{"compound": "tetragonal Ba3Sc2Cr2As2O5", "space_group": "#139", "method": "r2SCAN", "E_f [eV per atom]": -2.5}
{"compound": "hexagonal Mg6GaGe2", "space_group": "#189", "system": "wavelength: 1240, thickness: 10", "method": "r2SCAN+rVV10, from the optical spectrum", "Drude plasma energy ħω_p [eV]": 4.30}